{"formula": "FeRhCoGa", "sg": "F-43m", "xc": "DFT (PBEsol)", "lattice constant a [angstrom]": 5.818}